Compound & Space group & Theory & Result \\
\hline
AuTeY$_{2}$ & Cmcm & r2SCAN+rVV10 & interband ε2 (3 eV) 5.8; interband ε2 (5 eV) 8.6 \\
AlNbPd$_{5}$ & P4/mmm & r2SCAN & interband ε2 (3 eV) 24; interband ε2 (5 eV) 6.4 \\
Hf$_{6}$Ir$_{5}$Ru & P2/m & r2SCAN & interband ε2 (0.5 eV) 57; interband ε2 (0.75 eV) 40; interband ε2 (1 eV) 30; interband ε2 (1.25 eV) 32; interband ε2 (1.5 eV) 26; interband ε2 (2 eV) 21 \\
GaLaMg$_{2}$ & Cmcm & r2SCAN & interband ε2 (3 eV) 8.7; interband ε2 (5 eV) 5.5 \\